DFT results

Within rev-vdW-DF2, the formation of adsorbed 1,5-cyclooctadiene and O* from cyclo[CH(O)CH₂CH₂CHCHCH₂CH₂CH]* on Cu(111) (cod: 1,5-cyclooctadiene) (remark: not checked against measurements) is found to have an energy change of the surface reaction, each species adsorbed on its own of -0.02 eV.